Simulation summary

tetragonal calcium diazenide(1 0 0) slab (I4/mmm), 8.9 Å film by DFT-r2SCAN → work function 2.51 eV
cubic Mg₃Sc(1 1 1) slab (Pm-3m), 5.2 Å film by DFT-PBE → work function 3.03 eV
IrO2 (Pa-3), (110) surface, 8.6 Å film by vdW-DF2 → work function 5.20 eV
Zr2PdZn (P4/mmm), (110) surface, 7.1 Å film by DFT-PBEsol → work function 4.09 eV